Task: estimate the r2SCAN meta-GGA result for SrS2H2 (R-3m).
Answer: net magnetic moment 0.00 μB/atom

Task: estimate the r2SCAN meta-GGA result for W2Tb2C3 (C2/m) (remark: 4f moments left out).
Answer: net magnetic moment 0.00 μB/atom

Q: What does r²SCAN+rVV10 give for Ta3Ca2Na2O10 (I4/mmm)?
A: The net magnetic moment is 0.00 μB/atom.

Q: What does r2SCAN meta-GGA give for NaF3 (R-3m)?
A: The net magnetic moment is 0.00 μB/atom.

Task: estimate the r2SCAN meta-GGA result for TlLuLa2 (P4/mmm).
Answer: net magnetic moment 0.00 μB/atom

Q: What does HSE06+D3 give for Rb2NO2Cl (Pmn2_1)?
A: The net magnetic moment is 0.00 μB/atom.

Task: estimate the vdW-DF-cx result for GeSiBr (P-3m1).
Answer: net magnetic moment 0.00 μB/atom

Q: What does r2SCAN meta-GGA give for YbSiF6 (R-3)?
A: The net magnetic moment is 0.00 μB/atom.

Q: What does r2SCAN meta-GGA give for Pd3AuH (Pm-3m)?
A: The net magnetic moment is 0.00 μB/atom.

Q: What does r2SCAN meta-GGA give for HfCo2B2 (I4/mmm)?
A: The net magnetic moment is 0.00 μB/atom.

Task: estimate the r2SCAN meta-GGA result for Li8As2Te (Immm).
Answer: net magnetic moment 0.00 μB/atom

Task: estimate the r²SCAN+rVV10 result for SnTl4Se3 (I4cm).
Answer: net magnetic moment 0.00 μB/atom